When lithium hexachloroiridate(IV) [Pnnm] is calculated with r²SCAN shifted to the HSE06 gap, the calculated energy difference ΔE (absorption onset minus band gap) is 0.20 eV, the direct absorption edge (α = 10 μm⁻¹) is 1.47 eV, the absorption coefficient at 589 nm from direct transitions is 0.043 per μm and the ideal PCE at 0.5 μm absorber thickness (direct transitions only) is 21.1 %.
We ran r²SCAN+U shifted to the HSE06 gap on BaMn2TiSi2O10 [P21/m] and found that its calculated energy difference ΔE (absorption onset minus band gap) is 0.34 eV, its direct absorption edge (α = 10 μm⁻¹) is 2.40 eV, its absorption coefficient at 589 nm from direct transitions is 2.7 per μm and its ideal PCE at 0.5 μm absorber thickness (direct transitions only) is 17.9 %.
When BaAgAs [P-6m2] is calculated with r²SCAN+rVV10 shifted to the HSE06 gap, the calculated energy difference ΔE (absorption onset minus band gap) is 0.20 eV, the direct absorption edge (α = 10 μm⁻¹) is 1.92 eV, the absorption coefficient at 589 nm from direct transitions is 16 per μm and the ideal PCE at 0.5 μm absorber thickness (direct transitions only) is 13.2 %.
When Ag2Cr2GeS6 [C2/m] is calculated with r²SCAN shifted to the HSE06 gap, the calculated energy difference ΔE (absorption onset minus band gap) is 0.25 eV, the direct absorption edge (α = 10 μm⁻¹) is 2.84 eV, the absorption coefficient at 589 nm from direct transitions is 0.00 per μm and the ideal PCE at 0.5 μm absorber thickness (direct transitions only) is 14.0 %.
When Cs2ZrSb2 [Ibam] is calculated with r²SCAN+rVV10 shifted to the HSE06 gap, the calculated energy difference ΔE (absorption onset minus band gap) is 0.08 eV, the direct absorption edge (α = 10 μm⁻¹) is 1.16 eV, the absorption coefficient at 589 nm from direct transitions is 7.5 per μm and the ideal PCE at 0.5 μm absorber thickness (direct transitions only) is 24.4 %.
When YAsS3 [Ama2] is calculated with r²SCAN+rVV10 shifted to the HSE06 gap, the calculated energy difference ΔE (absorption onset minus band gap) is 0.12 eV, the direct absorption edge (α = 10 μm⁻¹) is 2.88 eV, the absorption coefficient at 589 nm from direct transitions is 0.00 per μm and the ideal PCE at 0.5 μm absorber thickness (direct transitions only) is 13.2 %.
When AgAuHF6 [P1] is calculated with r²SCAN shifted to the HSE06 gap, the calculated energy difference ΔE (absorption onset minus band gap) is 0.11 eV, the direct absorption edge (α = 10 μm⁻¹) is 2.72 eV, the absorption coefficient at 589 nm from direct transitions is 0.00 per μm and the ideal PCE at 0.5 μm absorber thickness (direct transitions only) is 8.4 %.
We ran r²SCAN shifted to the HSE06 gap on Rb2IrTe3O12 [C2/m] and found that its calculated energy difference ΔE (absorption onset minus band gap) is 0.25 eV, its direct absorption edge (α = 10 μm⁻¹) is 1.79 eV, its absorption coefficient at 589 nm from direct transitions is 2.6 per μm and its ideal PCE at 0.5 μm absorber thickness (direct transitions only) is 22.4 %.
We ran r²SCAN+rVV10 shifted to the HSE06 gap on Na2SrPaS4 [I-4m2] and found that its calculated energy difference ΔE (absorption onset minus band gap) is 0.33 eV, its direct absorption edge (α = 10 μm⁻¹) is 4.51 eV, its absorption coefficient at 589 nm from direct transitions is 0.15 per μm and its ideal PCE at 0.5 μm absorber thickness (direct transitions only) is 10.1 %.
When SrSn4Se6 [P1] is calculated with r²SCAN+rVV10 shifted to the HSE06 gap, the calculated energy difference ΔE (absorption onset minus band gap) is 0.29 eV, the direct absorption edge (α = 10 μm⁻¹) is 2.04 eV, the absorption coefficient at 589 nm from direct transitions is 13 per μm and the ideal PCE at 0.5 μm absorber thickness (direct transitions only) is 23.1 %.
We ran r²SCAN+rVV10 shifted to the HSE06 gap on Rb2MgCdBi2 [P-4m2] and found that its calculated energy difference ΔE (absorption onset minus band gap) is 0.11 eV, its direct absorption edge (α = 10 μm⁻¹) is 1.98 eV, its absorption coefficient at 589 nm from direct transitions is 19 per μm and its ideal PCE at 0.5 μm absorber thickness (direct transitions only) is 9.2 %.
We ran r²SCAN shifted to the HSE06 gap on Cs2Cu3IrF12 [R-3m] and found that its calculated energy difference ΔE (absorption onset minus band gap) is 0.08 eV, its direct absorption edge (α = 10 μm⁻¹) is 2.71 eV, its absorption coefficient at 589 nm from direct transitions is 0.00 per μm and its ideal PCE at 0.5 μm absorber thickness (direct transitions only) is 11.5 %.
We ran r²SCAN+rVV10 shifted to the HSE06 gap on Ag2OsCl6 [R-3] and found that its calculated energy difference ΔE (absorption onset minus band gap) is 0.19 eV, its direct absorption edge (α = 10 μm⁻¹) is 1.49 eV, its absorption coefficient at 589 nm from direct transitions is 8.1 per μm and its ideal PCE at 0.5 μm absorber thickness (direct transitions only) is 26.7 %.
When CsRbCu2S2 [P21/m] is calculated with r²SCAN+rVV10 shifted to the HSE06 gap, the calculated energy difference ΔE (absorption onset minus band gap) is 0.00 eV, the direct absorption edge (α = 10 μm⁻¹) is 2.87 eV, the absorption coefficient at 589 nm from direct transitions is 0.00 per μm and the ideal PCE at 0.5 μm absorber thickness (direct transitions only) is 9.6 %.
We ran r²SCAN shifted to the HSE06 gap+SOC on FrNa5As2 [Immm] and found that its calculated energy difference ΔE (absorption onset minus band gap) is 0.15 eV, its direct absorption edge (α = 10 μm⁻¹) is 1.71 eV, its absorption coefficient at 589 nm from direct transitions is 20 per μm and its ideal PCE at 0.5 μm absorber thickness (direct transitions only) is 4.7 %.
We ran r²SCAN+U shifted to the HSE06 gap on NiPd3O6 [Cmmm] and found that its calculated energy difference ΔE (absorption onset minus band gap) is 0.04 eV, its direct absorption edge (α = 10 μm⁻¹) is 1.87 eV, its absorption coefficient at 589 nm from direct transitions is 11 per μm and its ideal PCE at 0.5 μm absorber thickness (direct transitions only) is 27.6 %.